Crystal & Space group & System & Functional & Remark & Density of states within about 0.2 eV of the Fermi level [states/eV per atom] \\
\hline
tetragonal Ba2SnBi2 & No. 127 & (100) surface, 8.4 Å thick film & HSE06 & doubtful & 0.526 \\
orthorhombic Co5Ga6 & No. 71 & (001) surface, 12.0 Å thick film & LDA & - & 0.548 \\